First-principles data

Task: estimate the r2SCAN+rVV10 result for octafluorocyclobutane adsorbed on chlorinated monoclinic HfO2(-111), with 2.3 terminal Cl and 6.9 bridging Cl per nm² (molecular adsorption, coverage 0.76 nm⁻²).
Answer: deformation energy of the surface 0.00 eV, deformation energy of the adsorbate 0.00 eV, interaction energy of the deformed adsorbate and surface -0.36 eV and nonlocal dispersion term of the adsorption energy -0.29 eV

Task: estimate the HSE06 on r2SCAN geometries result for a Zn atom (bonded to 4 O at 1.88 to 2.37 Å) in amorphous Ga-Zn-O with Ga:Zn = 2:1 (defect-free quenched configuration #5) (remark: such values missed their lab check; a learned potential made the glass).
Answer: quadrupole coupling C_Q of ⁶⁷Zn 39.3 MHz

Q: What does ωB97M-V/SMD//B3LYP-D4 give for the second intermediate in the aqueous cleavage of the Si-Si bond of Si(OH)3-SiH(SiH3)2 (a cluster model of silicon) by water (3 further explicit waters, in pure water, associative path; at this point: with the bond broken and a new group on the center)?
A: The intrinsic atomic orbital charge on the central Si is 1.95 e and the intrinsic atomic orbital charge on the leaving Si is -0.42 e.

Q: What does r2SCAN ΔSCF on r2SCAN+rVV10 geometries give for a Si atom (bonded to N and 3 C) of intact adsorbed SiMe3(NH2) on bare Cu(111) (coverage 1.14 per nm²) (remark: its lab check passed, but had no case like this; the hole is probably overscreened in this small cell)?
A: The core-level Si 2p3/2 binding energy (from the Fermi level, calibrated to one measured line) is 101.17 eV.

Q: What does r2SCAN ΔSCF on r2SCAN+rVV10 geometries give for a C atom (bonded to H, C and N; one of 2 alike) of intact adsorbed 1,3-dimethylimidazol-2-ylidene on surface-hydroxylated m-ZrO₂(1̄11) (4.5 OH_br/nm²) (adsorbate coverage of 0.75 per nm²) (remark: its lab check passed, but had no case like this; a bond of the surface opens)?
A: The core-level C 1s binding energy (from the vacuum level of the adsorbate-free surface, calibrated to one measured line) is 290.87 eV.

Task: estimate the PBEsol on HSE06 geometries result for a Fe-for-Ga substitution paired with F at an interstitial site in wurtzite GaN (charge -1, spin 5/2, about Cs symmetry, nucleus: N with 3 Ga at 1.88 to 1.96 Å and 1 Fe at 2.06 Å, 2.06 Å from the atom with the most spin).
Answer: isotropic ¹⁴N hyperfine coupling a 6.47 MHz, axial ¹⁴N hyperfine coupling b (A∥ = a + 2b) 1.37 MHz, quadrupole coupling eQVzz/h of ¹⁴N -0.86 MHz and net spin on the atom (in its Voronoi cell) 0.192 electrons

Task: estimate the HSE06 result for a Ga atom (bonded to 5 O at 1.84 to 2.07 Å; 2.3 Å from the defect's centre; 6.9 Å into the β-Ga2O3 from the other interface) at an O vacancy (charge +2; 6.0 Å into the β-Ga2O3 from the interface) in a stack of a-Al₂O₃ on (2̄01)-oriented β-Ga₂O₃ (remark: one small model of the interface; the glass has partly ordered).
Answer: intrinsic-atomic-orbital (IAO) charge of Ga (ground state) 1.14 e

Task: estimate the LAK on r2SCAN geometries result for an O atom (bonded to 4 In; 3.52 Å from the defect) at interstitial H (charge +1; as a hydroxyl; nearest metals Ga at 2.4 Å, In at 2.6 Å, In at 2.8 Å, In at 2.9 Å and Zn at 3.2 Å) in amorphous indium gallium zinc oxide with an atomic ratio of In:Ga:Zn = 10:1:1 (remark: such values missed their lab check; a learned potential made the glass; includes a lasting rearrangement of the glass).
Answer: quadrupole coupling C_Q of ¹⁷O 3.32 MHz

Task: estimate the r2SCAN result for an O vacancy with added N near the interface of amorphous Al₂O₃ on ZnO(112̄0) (depth in a-Al₂O₃ = 0.5 Å, relative to interface 1) (remark: one site in one model; a lower structure may be missing; includes a wider rearrangement of the stack; not checked against measurements).
Answer: binding energy (positive if bound) relative to a free N atom (charge +2 before and after) 1.70 eV, binding energy (positive if bound) relative to a free N atom (Fermi level at the VBM of ZnO) 1.70 eV and binding energy (positive if bound) relative to a free N atom (Fermi level at mid-gap of ZnO) 2.30 eV

Task: estimate the r2SCAN on r2SCAN+rVV10 geometries result for the reaction Si-CH3 + HBr → Si-Br + CH4 of one molecule with one Si-CH3 bond in a-SiC:H with 42 at.% H (modeled as Si₄₀C₄₄H₆₀) (d(Si–C) = 1.89 Å, bond selected for a low-lying product, attacked Si 4-fold coordinated by C, leaving C bonded to 3 H and 1 Si, angles 104°, 109°, 122° to the bond) (remark: not checked against measurements; the glass is a bond-switching model).
Answer: energy of the molecule beside the bond before it reacts (relative to the free gas and the empty glass) 0.04 eV

Q: What does r2SCAN give for a Ga atom (with a share of the trapped electrons; neighbours O at 1.84, 1.88 and 1.88 Å; nearest metal In at 2.51 Å; 3.6 Å from the defect) at interstitial H (charge -1; as a hydroxyl; nearest metals Zn at 2.3 Å, Zn at 2.4 Å, In at 2.6 Å, Ga at 2.6 Å and Ga at 2.7 Å) in amorphous indium gallium zinc oxide with an atomic ratio of In:Ga:Zn = 2:3:1 (remark: such values missed their lab check; a learned potential made the glass; metals trap two of the electrons, and in HSE06 such forms are almost never as stable as charge +1; includes a lasting rearrangement of the glass)?
A: The quadrupole coupling C_Q of ⁷¹Ga is -10.1 MHz and the field-gradient asymmetry η is 0.30.

Q: What does ωB97X-D3(BJ) give for the gas-phase oxidative-addition pathway from Co(CH₂CHCH₂)(CO)₂ + CH₃CH₂I to Co(CH₂CHCH₂)(C₂H₅)I(CO)₂ (remark: the path may end in a higher isomer of the product)?
A: The C-I distance (broken bond, in the product) is 4.62 Å, the C-I Mayer bond order (broken bond, in the product) is 0.06, the Co-C distance (new bond in the product) is 2.02 Å, the Co-C Mayer bond order (new bond in the product) is 0.93, the Co-I distance (new bond in the product) is 2.64 Å and the Co-I Mayer bond order (new bond in the product) is 0.81.

Task: estimate the r2SCAN+rVV10 result for a C atom (in C5H2F6O2; bonded to O and 2 C, and to O of the surface) of reacted hexafluoroacetylacetone (enol) (turned into C5H3F6O3 (with OH from the slab, on Ge)) on Ge(100)-(2×1) with every dimer capped by one OH and one H, the OH groups aligned on one side of the row (adsorbate coverage of 0.78 per nm²) (remark: other products may be lower).
Answer: bond length C-O 1.43 Å, shortest bond length C-C 1.50 Å, longest bond length C-C 1.55 Å, bond length C-O (to the surface) 1.38 Å and height above the adsorbate-free surface's top heavy atom 1.1 Å

Q: What does LAK on r2SCAN geometries give for an O atom (bonded to 3 Ga; 2.82 Å from the defect) at an O vacancy (charge 0; the missing O was bonded to 3 Ga; nearest metals Ga at 1.4 Å, Ga at 1.8 Å, Ga at 2.2 Å, Ga at 2.8 Å and Ga at 3.0 Å) in Ga₂O₃ in the amorphous state (remark: such values missed their lab check; a learned potential made the glass)?
A: The quadrupole coupling C_Q of ¹⁷O is 3.59 MHz.

Q: What does rev-vdW-DF2 give for CH₃CH₂O adsorbed on the Ru(0001) surface precovered with 5.9 × 10^14 Cl atoms/cm² (A = 1.02 nm²)?
A: The net Bader charge on the adsorbate is -0.42 e, the work function change on adsorption is -0.40 eV and the highest harmonic wavenumber of the adsorbate is 3039 cm-1.

Task: estimate the PBEsol ΔSCF on r2SCAN+rVV10 geometries result for a surface Ga atom (bonded to 3 As, and to C of the adsorbate; 0.5 Å below the adsorbate-free surface's top heavy atom) beside intact adsorbed CO on bare GaAs (110) substrate (adsorbate coverage of 0.74 per nm²) (remark: its lab check passed, but had no case like this).
Answer: core-level Ga 2p3/2 binding-energy shift (relative to the substrate's own line) 0.29 eV